TiCoNiSi6 (Imm2) by GGA-PBEsol → density ρ 4.514 g cm⁻³, average distance from each atom to its closest neighbor 2.354 Å, cell parameter a 3.697 Å, b 6.519 Å, c 10.20 Å, mean distance d_avg of the 8 nearest atoms from the Ti site 2.607 Å